r2SCAN run on GaIr2SrSi (P4/nmm, no. 129) finished: formation energy per atom = -0.83 eV atom⁻¹
r2SCAN run on In5ZrMg2 (I4/mmm, no. 139) finished: formation energy per atom = -0.14 eV atom⁻¹
r2SCAN run on Co2Mg2Si (P4/mbm, no. 127) finished: formation energy per atom = -0.11 eV atom⁻¹
r2SCAN run on Ni7Co (Fm-3m, no. 225) finished: formation energy per atom = 0.00 eV atom⁻¹
r2SCAN+U run on NiCoP2O8 (P21/m, no. 11) finished: formation energy per atom = -1.84 eV atom⁻¹
r2SCAN run on GaInIr2Fe2Ti2 (P-4m2, no. 115) finished: formation energy per atom = -0.48 eV atom⁻¹
r2SCAN run on SnCo3N (Fd-3m, no. 227) finished: formation energy per atom = 0.04 eV atom⁻¹
r2SCAN+rVV10 run on AlLa2CaN (P4/mmm, no. 123) finished: formation energy per atom = -0.86 eV atom⁻¹